First-principles data

Ta7Mo (space group R-3m), +3.6% uniaxial strain along [1-100]
functional: PET-OMat-S (machine-learned potential)
volume: 18.1 Å³/atom

Ga2TeS (space group #164), P-3m1 chemical order, 17% hetero-pairs
functional: rev-vdW-DF2
energy relative to the P-3m1 order with 0% unlike pairs: -0.206 meV/atom

carbon dioxide (CO2) (space group #62), orthorhombic Pna2_1 symmetry before relaxation
functional: SCAN+rVV10
energy relative to the Pnma structure: 0.00 meV/atom

Sr-Cd-Mg compound SrCd4Mg (space group #123)
functional: GGA-PBEsol
volume: 23.9 Å³/atom

Cu6Ge (copper germanide) (space group #166)
functional: GGA-PBEsol
density of states within about 0.2 eV of the Fermi level: 0.289 states/eV per atom

Ti-Ru-Co-Al compound TiRu5CoAl5 (space group #119)
functional: r²SCAN
formation energy: -0.74 eV/atom

Ag-Al compound AgAl5 (space group #164)
functional: GGA-PBEsol
density: 4.142 g/cm³
mean distance to the nearest neighbour: 2.808 Å
lattice constant a: 2.867 Å
lattice constant c: 13.67 Å
mean distance from the Ag site to its 12 nearest neighbours: 2.827 Å

Zr-In-Sn compound Zr5In2Sn (space group #139), using the Ti5In2Sn cell parameters
functional: OFR2
density of states within about 0.2 eV of the Fermi level: 0.741 states/eV per atom

Ba3CaS4 (barium calcium sulfide) (space group #123)
functional: DD-RSH-CAM
calculated band gap: 3.66 eV

Ce-Gd-In compound CeGd2In3 (space group #123)
functional: PET-OMat-S (machine-learned potential)
volume: 27.5 Å³/atom

Ni-Cu compound Ni5Cu (space group #187), ε_biax = +0.75% in the (0001) plane
functional: GGA-PBEsol
volume: 10.7 Å³/atom

rhombohedral double perovskite Ba2BiTaO6, shear strain of +2.4% between the [1-100] and [0001] directions
functional: GGA-PBEsol
remark: doubtful
hole mass (harmonic mean over directions): 0.415 m_e